Simulation summary

r²SCAN+rVV10 run on Hf0.5Zr0.5O2 (polar orthorhombic, No. 29) doped with V on 6.25% of cation sites and N on 3.12% of anion sites, all stresses relaxed to zero, one SQS model Hf15Zr15V2O62N2, homogeneous (not domain-wall) switching with polar and spacer layers swapped (remark: not checked against measurements) finished: energy of the reversed state relative to the start, with the dopants left in place = 18.3 meV per formula unit, spontaneous polarization (half the charge switched along c) = 46.9 μC/cm²
GGA-PBEsol run on polar orthorhombic (Pca21) HfO2 with Ce on 6.25% of the cation sites, (111) film at +2% biaxial strain, one quasi-random Hf30Ce2O64 cell, uniform polarization reversal with the polar and spacer layers swapping roles (remark: not checked against measurements) finished: energy of the reversed state relative to the start, with the dopants left in place = 0.0 meV per formula unit, spontaneous polarization (half the charge switched along c) = 47.0 μC/cm²
r²SCAN run on Pca2₁ Hf0.5Zr0.5O2 with 6.25% Sn on the cation sites, all stresses relaxed to zero, one SQS model Hf15Zr15Sn2O64, homogeneous (not domain-wall) switching with polar and spacer layers swapped (remark: not checked against measurements) finished: energy of the reversed state relative to the start, with the dopants left in place = 0.1 meV per formula unit, spontaneous polarization (half the charge switched along c) = 49.5 μC/cm²
r²SCAN run on HfO2 (polar orthorhombic Pca2₁) doped with Al on 6.25% of the cation sublattice and charge-balanced by vacancies on 1.56% of O sites, film orientation (111), biaxial strain -2%, one Hf30Al2O63 SQS, switching path: uniform, polar ↔ spacer layer swap (remark: not checked against measurements; the polar phase is strongly distorted) finished: energy of the reversed state relative to the start, with the dopants left in place = 12.1 meV per formula unit, spontaneous polarization (half the charge switched along c) = 36.3 μC/cm²
r²SCAN+rVV10 run on Pca2₁ Hf0.25Zr0.75O2 with 3.12% Ce on the cation sites, all stresses relaxed to zero, one SQS model Zr24Hf7CeO64, homogeneous (not domain-wall) switching with polar and spacer layers swapped (remark: not checked against measurements) finished: energy of the reversed state relative to the start, with the dopants left in place = -1.0 meV per formula unit, spontaneous polarization (half the charge switched along c) = 52.6 μC/cm²
LDA run on polar orthorhombic (Pca21) ZrO2 with Ti on 6.25% of the cation sites, (001) film at +3% biaxial strain, one quasi-random Zr30Ti2O64 cell, uniform polarization reversal through the tetragonal structure (remark: not checked against measurements; the tetragonal structure is no minimum here, so the path may pass by others) finished: energy of the reversed state relative to the start, with the dopants left in place = 3.4 meV per formula unit, spontaneous polarization (half the charge switched along c) = 42.8 μC/cm²
LDA run on Al,Ti-codoped polar orthorhombic (Pca2_1) HfO2 with Al on 6.25% and Ti on 3.12% of the cation sites and compensating vacancies on 1.56% of the O sites, all stresses relaxed to zero, one SQS model Hf29Al2TiO63, homogeneous (not domain-wall) switching with polar and spacer layers swapped (remark: not checked against measurements) finished: energy of the reversed state relative to the start, with the dopants left in place = 22.3 meV per formula unit, spontaneous polarization (half the charge switched along c) = 47.3 μC/cm²
GGA-PBEsol run on Hf0.5Zr0.5O2 (polar orthorhombic Pca2₁) doped with Ca on 3.12% of the cation sublattice and charge-balanced by vacancies on 1.56% of O sites, (001) layer under equibiaxial strain of +3%, one Zr16Hf15CaO63 special quasi-random cell, domain-wall-free polarization reversal through the tetragonal phase (remark: not checked against measurements; the tetragonal structure is no minimum here, so the path may pass by others) finished: energy of the reversed state relative to the start, with the dopants left in place = 9.9 meV per formula unit, spontaneous polarization (half the charge switched along c) = 37.9 μC/cm²
r²SCAN+rVV10 run on polar orthorhombic (Pca21) HfO2 with Y on 6.25% of the cation sites and Ta on 6.25% of the cation sites, stress-free, one quasi-random Hf28Y2Ta2O64 cell, uniform polarization reversal with the polar and spacer layers swapping roles (remark: not checked against measurements) finished: energy of the reversed state relative to the start, with the dopants left in place = -1.8 meV per formula unit, spontaneous polarization (half the charge switched along c) = 53.7 μC/cm²
GGA-PBEsol run on ZrO2 (polar orthorhombic Pca2₁) doped with Y on 6.25% of the cation sublattice and charge-balanced by vacancies on 1.56% of O sites, (001) layer under equibiaxial strain of +3%, one Zr30Y2O63 special quasi-random cell, domain-wall-free polarization reversal through the tetragonal phase (remark: not checked against measurements; the tetragonal structure is no minimum here, so the path may pass by others) finished: energy of the reversed state relative to the start, with the dopants left in place = 10.7 meV per formula unit, spontaneous polarization (half the charge switched along c) = 37.4 μC/cm²
GGA-PBEsol run on Pca2₁ ZrO2 with 12.5% Sn on the cation sites, all stresses relaxed to zero, one SQS model Zr28Sn4O64, homogeneous (not domain-wall) switching with polar and spacer layers swapped (remark: not checked against measurements) finished: energy of the reversed state relative to the start, with the dopants left in place = 0.7 meV per formula unit, spontaneous polarization (half the charge switched along c) = 49.1 μC/cm²
GGA-PBEsol run on polar Pca2₁ ZrO2 with cation-site fractions of 6.25% Y and 6.25% Ta, (001) layer under equibiaxial strain of +2%, one Zr28Y2Ta2O64 special quasi-random cell, domain-wall-free polarization reversal through the tetragonal phase (remark: not checked against measurements; the tetragonal structure is no minimum here, so the path may pass by others) finished: energy of the reversed state relative to the start, with the dopants left in place = -3.6 meV per formula unit, spontaneous polarization (half the charge switched along c) = 45.4 μC/cm²
LDA run on Hf0.5Zr0.5O2 (polar orthorhombic Pca2₁) doped with Al on 6.25% of the cation sublattice and charge-balanced by vacancies on 1.56% of O sites, film orientation (111), biaxial strain +1%, one Hf15Zr15Al2O63 SQS, switching path: uniform, polar ↔ spacer layer swap (remark: not checked against measurements) finished: energy of the reversed state relative to the start, with the dopants left in place = 28.2 meV per formula unit, spontaneous polarization (half the charge switched along c) = 45.1 μC/cm²
LDA run on ZrO2 (polar orthorhombic Pca2₁) doped with Co on 6.25% of the cation sublattice and charge-balanced by vacancies on 3.12% of O sites, stress-free, single Zr30Co2O62 special quasirandom structure, collective polarization reversal through the nonpolar tetragonal intermediate (remark: not checked against measurements) finished: energy of the reversed state relative to the start, with the dopants left in place = 13.7 meV per formula unit, spontaneous polarization (half the charge switched along c) = 47.2 μC/cm²
r²SCAN+rVV10 run on polar Pca2₁ HfO2 with cation-site fractions of 6.25% Lu and 6.25% Nb, all stresses relaxed to zero, one SQS model Hf28Lu2Nb2O64, homogeneous (not domain-wall) switching with polar and spacer layers swapped (remark: not checked against measurements) finished: energy of the reversed state relative to the start, with the dopants left in place = -1.0 meV per formula unit, spontaneous polarization (half the charge switched along c) = 54.2 μC/cm²
GGA-PBEsol run on La,Ti-codoped polar orthorhombic (Pca2_1) HfO2 with La on 12.5% and Ti on 6.25% of the cation sites and compensating vacancies on 3.12% of the O sites, all stresses relaxed to zero, one SQS model Hf26La4Ti2O62, homogeneous (not domain-wall) switching with polar and spacer layers swapped (remark: not checked against measurements; the polar phase is strongly distorted) finished: energy of the reversed state relative to the start, with the dopants left in place = 17.1 meV per formula unit, spontaneous polarization (half the charge switched along c) = 36.8 μC/cm²